DFT results

When BeSnSb2 in I-42d is calculated with r2SCAN meta-GGA, the atomic volume is 28.2 Å³ per atom.

In experiments on bulk Cu2GeSe3 (monoclinic), the band gap is 0.78 eV. When a (100)-oriented copper germanium selenide surface in Cmc21, orthorhombic (t_film = 11.7 Å) is calculated with HSE06 hybrid DFT, the calculated band gap E_g is 1.37 eV.

When RhKSe2 in R-3m, rhombohedral is calculated with PET-MAD-S 1.6 (machine-learned potential), the atomic volume is 22.8 Å³ per atom.

When Cu3NiPt2 in C2/m, monoclinic is calculated with EAM (force field), the arithmetic mean of the Voigt and Reuss shear moduli is 53.57 GPa, the E_VRH is 145.9 GPa, the ν_VRH is 0.362, the isotropic aggregate V_P is 4.111 km/s, the transverse sound velocity v_t of the polycrystalline aggregate is 1.911 km/s and the Debye characteristic temperature from elastic data is 279.4 K.